Computed values

formula & symmetry & case & theory & remark & result \\
\hline
Ruddlesden-Popper Sr2ZrO4 & I4/mmm & at 8 GPa & rVV10 & doubtful & hole mass (harmonic mean over directions) 1.450 m_e \\
monoclinic LiMoP$_{2}$O$_{8}$ & P2$_{1}$/c & -1.5% axial strain in the [100] direction & GGA-PBE & doubtful: the gap is so narrow that the bands may be inverted & hole mass (harmonic mean over directions) 2.494 m_e \\
monoclinic ordered LuGa$_{0.5}$Al$_{0.5}$O$_{3}$ & Cm & - & vdW-DF-cx & doubtful & hole mass (harmonic mean over directions) 1.758 m_e \\
hexagonal Cs$_{2}$Mg$_{3}$N$_{2}$Se & P6/mmm & - & GGA-PBE & doubtful: the gap is so narrow that the bands may be inverted & hole mass (harmonic mean over directions) 0.294 m_e \\
orthorhombic Ga$_{2}$AlN$_{3}$ & Cmc2$_{1}$ & under biaxial strain of -1.6% in the (001) plane & GLLB-SC & - & hole mass (harmonic mean over directions) 0.649 m_e \\
monoclinic Sc$_{6}$AlN$_{7}$ & C2/m & - & r²SCAN+rVV10 & - & hole mass (harmonic mean over directions) 0.375 m_e \\
cubic Na$_{3}$YF$_{6}$ & Fm-3m & - & r²SCAN & doubtful & hole mass (harmonic mean over directions) 4.459 m_e \\
rhombohedral KAsF$_{6}$ & R-3 & - & GGA-PBEsol & doubtful & hole mass (harmonic mean over directions) 6.144 m_e \\
monoclinic SnWO$_{5}$ & Cc & - & GGA-PBEsol & doubtful & hole mass (harmonic mean over directions) 6.081 m_e \\
trigonal GeSc$_{2}$Sb$_{2}$Te$_{7}$ & P3m1 & - & rVV10 & - & hole mass (harmonic mean over directions) 0.340 m_e; shear modulus (Hill average) 22.15 GPa; Young's modulus (Hill average) 55.45 GPa; elastic constant C11 72.10 GPa; elastic constant C12 21.47 GPa \\
trigonal ordered Na$_{1.5}$Li$_{1.5}$P & P3m1 & - & revPBE & - & hole mass (harmonic mean over directions) 0.508 m_e \\
tetragonal ordered Zr$_{0.5}$Hf$_{0.5}$O$_{2}$ & P-4m2 & at 3 GPa & LDA & doubtful & hole mass (harmonic mean over directions) 1.605 m_e \\
orthorhombic PbGeSiN$_{4}$ & I2$_{1}$2$_{1}$2$_{1}$ & - & TASK & doubtful & hole mass (harmonic mean over directions) 4.268 m_e \\
trigonal ordered Sc$_{0.5}$Al$_{0.5}$N & P3m1 & at 5 GPa & revPBE & - & hole mass (harmonic mean over directions) 2.116 m_e \\
monoclinic SnSi$_{2}$O$_{6}$ & C2 & with the lattice vectors of TiSi$_{2}$O$_{6}$ & GGA-PBEsol & doubtful & hole mass (harmonic mean over directions) 3.056 m_e \\
Sn3Ge2SiN8 & C2/m & +2% uniaxial strain along [001], other dimensions held & GGA-PBEsol & - & hole mass (harmonic mean over directions) 0.922 m_e; energy relative to the unstrained cell 5.505 meV/atom; uniaxial stress, positive in tension 7.922 GPa \\